Simulation summary

Mg_i in Al7BN8 (Cm) (chemically ordered alloy) was studied in DD-RSH-CAM (remark: the guest may have taken a host atom's site), where its distance from the Mg atom to its nearest neighbour, N (charge +1) equals 2.03 Å and its distance from the Mg atom to its nearest neighbour, N (charge 0) equals 2.07 Å.
Within r²SCAN, Mg_i in InAl7N8 (Cm) (chemically ordered alloy) is found to have a distance from the Mg atom to its nearest neighbour, N (charge +2) of 1.98 Å.